Simulation summary

a-In–Ga–Zn–O with cation ratio In:Ga:Zn = 2:1:3, In atom (neighbours O at 2.07, 2.07, 2.12, 2.13 and 2.19 Å; nearest metal Zn at 2.92 Å; 2.51 Å from the defect) at interstitial H (charge +1; as a hydroxyl; nearest metals Ga at 2.5 Å, In at 2.5 Å, Ga at 2.8 Å, Zn at 2.9 Å and In at 2.9 Å) | r2SCAN (remark: not checked against measurements; a learned potential made the glass; without the cell's charged background, about 0.2 eV higher per unit of positive charge; with the core hole its sign may differ) | In 1s binding energy shift in the initial-state approximation, relative to the In mean in the pristine film 0.13 eV | initial-state indium 1s core-electron binding energy minus that of the same atom without the defect 0.36 eV